DFT results

formula, symmetry, method, remark, formation energy from the elements [eV per atom]
AlInSi2S6, Cm, HSE06+D3(BJ), -, -0.84
Rb2TeCl4I2, No. 87, DFT (r2SCAN), -, -1.33
Nb3Ir, No. 223, DFT (r2SCAN), -, -0.50
LaLuCu2O2Se2, P4mm, DFT-PBEsol, -, -1.98
Rh2In2Sn, P-3m1, PET-OMat-S (machine-learned potential), -, -0.40
Al4AsBi3, No. 25, rSCAN, doubtful: it includes the strain energy of another functional's geometry, -0.15
MgNbPt2, No. 123, DFT (LDA), -, -0.79
SrPt3Sn2, No. 191, DFT-PBEsol, -, -0.63
InGaBAlP4, No. 6, PET-OMAD-S (machine-learned potential), -, -0.19
Pt2Pd2CoNi3, C2/m, DFT-PBEsol, -, -0.02
BaSrSe2O8, R-3, DFT (r2SCAN), -, -1.81
Pt2CuZn, No. 225, r2SCAN+D3(BJ)-ATM, -, -0.41
NiSc2SiO6, No. 148, DFT-PBEsol, -, -2.70
SrTaNO2, No. 46, DFT (r2SCAN), -, -2.68
MgScPdNi, F-43m, r2SCAN+rVV10, -, -0.55
CmPt2, No. 227, DFT (r2SCAN), -, -1.16